First-principles data

Within DFT-PBEsol, a sheet of Sc2InAl3S3Te6 is found to have a DOS near E_F (about ±0.4 eV) of 0.214 states/eV per atom.
Neutral antisite cobalt on the cerium sublattice in tetragonal Ce1 Co2 Si2 (space group I4/mmm) (25-atom cell) was studied in DFT (r2SCAN), where its DOS near E_F (about ±0.4 eV) equals 0.976 states/eV per atom.
A neutral v(C) center (next to 4 Hf and 2 Zr) in ordered Hf0.5Zr0.5C (space group P4/mmm) (supercell size: 32 atoms) was studied in revPBE, where its DOS near E_F (about ±0.4 eV) equals 0.204 states/eV per atom.
NbMoS4 (space group P-6m2) was studied in DFT (r2SCAN), where its DOS near E_F (about ±0.4 eV) equals 0.353 states/eV per atom.
A F(C) center (site 2 of 6) in Hf2Ta3NbC6 (space group Pm) (substitution level 1/12) was studied in DFT-PBEsol, where its DOS near E_F (about ±0.4 eV) equals 0.287 states/eV per atom.
Within GFN1-xTB (tight binding), a neutral v(S) center in 1T-titanium disulphide ((0001)-oriented, in-plane biaxial strain of +3%, supercell size 27 atoms) (remark: doubtful: it relaxed to a cell whose proportions differ from the given one's by over 8%) is found to have a DOS near E_F (about ±0.4 eV) of 0.642 states/eV per atom.
MoTe2 (space group P21/m) was studied in PBE+D2, where its DOS near E_F (about ±0.4 eV) equals 0.370 states/eV per atom.
Zr3WMo2N6 (space group R3) was studied in r2SCAN+SOC, where its DOS near E_F (about ±0.4 eV) equals 0.249 states/eV per atom.
An As(Si) center (next to 3 Ge, 3 Mo, 2 Si and 2 W) in WMo3Ge4Si4 (space group P4mm) (substitution level 1/8) was studied in DFT-PBE, where its DOS near E_F (about ±0.4 eV) equals 0.225 states/eV per atom.
Within DFT-PBEsol, an O(N) center (site 2 of 6) in TaWN2 (space group Pmm2) (8.33% O doping) is found to have a DOS near E_F (about ±0.4 eV) of 0.411 states/eV per atom.
A neutral O vacancy (site 3 of 3) in NbTi3O8 (space group Cmmm) (24-atom cell) was studied in DFT (r2SCAN), where its DOS near E_F (about ±0.4 eV) equals 0.418 states/eV per atom.
A neutral Ta vacancy in TiTaSi4 (space group Amm2) (30-atom cell) was studied in DFT-PBEsol, where its DOS near E_F (about ±0.4 eV) equals 0.305 states/eV per atom.